{"formula": "the reaction Ru(cymene)* → Ru* + cymene* on Ru(10-11)", "case": "cymene: p-cymene", "xc": "r2SCAN+rVV10//rev-vdW-DF2", "remark": "this method puts whole depositions too far uphill", "reaction energy (each species adsorbed separately) [eV]": -0.35}
{"formula": "H/Si(110) surface, H-covered everywhere but the reaction site", "case": "reaction Si2H6(g) → SiH3* + SiH3* (dissociative adsorption) at two bonded surface atoms (bare Ge and bare Ge), 1.25 nm² cell", "xc": "r2SCAN+rVV10", "remark": "this method missed its lab check on barriers", "activation barrier (from the adsorbed state) [eV]": 0.75, "transition-state energy (relative to the separated reactants) [eV]": 0.34, "reverse barrier [eV]": 2.42, "overall barrier (largest rise from any state to a later one) [eV]": 0.75}
{"formula": "diamond cubic Si", "sg": "Fd-3m", "case": "Sb on Si's site next to interstitial C, charge -1, Cs symmetry", "xc": "HSE06 at r2SCAN's lattice", "mean distance from C to 3 Si neighbours (for the defect's C, 64-site cell, one k-point) [Å]": 1.778}
{"formula": "gas-phase reaction HCOOH → COOH + H", "xc": "ωB97M-V//PBE0-D3(BJ)", "remark": "not checked against measurements", "reaction enthalpy at 298 K [kJ/mol]": 410.9}